cubic diamond (carbon), silicon-vacancy complex (SiC–VC), charge +1, spin 1/2, about C2h symmetry, nucleus: C with 3 C at 1.52 to 1.54 Å and 1 Si at 1.98 Å, with the most spin, mean of 2 alike / PBEsol on HSE06 geometries / isotropic ¹³C hyperfine coupling a: 51.0 MHz / axial ¹³C hyperfine coupling b (A∥ = a + 2b): 18.2 MHz / net spin on the atom (in its Voronoi cell): 0.158 electrons
4H-carborundum, substitutional rhenium on the silicon site (ReSi), 4H polytype, charge +2, spin 1/2, on the quasi-cubic site of Si, about C1 symmetry, nucleus: C with 3 Si at 1.92 to 1.94 Å and 1 Re at 1.94 Å, 1.94 Å from the atom with the most spin / r2SCAN on HSE06 geometries (remark: in a test radical the isotropic part was over 25% off the all-electron value) / isotropic ¹³C hyperfine coupling a: -10.1 MHz / axial ¹³C hyperfine coupling b (A∥ = a + 2b): 3.61 MHz